Crystal, Space group, Functional, Energy separation between the two highest valence bands [eV]
C14H10O2N2Cl2, P-1, r²SCAN+rVV10, 0.15
LiLaSbH, P4/nmm, r2SCAN, 0.47
C6H6N4O, P21/c, r²SCAN+rVV10, 0.00
AlSCl7 (trichlorosulfonium tetrachloroaluminate), Pc, r²SCAN+rVV10, 0.00
C12H14Br2N2O4Zn, P-1, r²SCAN+rVV10, 0.00
Br2Cl4Fr2Po, I4/mmm, r²SCAN+rVV10, 0.53
CsLaO2, P6_3/mmc, r2SCAN, 0.00
C4H3FN2O2, P2_1/c, r²SCAN+rVV10, 0.00
Cs2PdPt2S4, Fmmm, r²SCAN+rVV10, 0.55
Al2K2O9P2, P-1, r2SCAN, 0.11
KBiCl6, P1, r²SCAN+rVV10, 0.31
C6H7NO3S, Pca21, r²SCAN+rVV10, 0.00
AgCl4Cu3, I-42m, r2SCAN, 0.00
Ag2Br4NaRb, I222, r²SCAN+rVV10, 1.35
Ba3ZnB5O10(PO4) (BZBP), Pmn2_1, r2SCAN, 0.00
K2TaF7, Pnma, r2SCAN, 0.00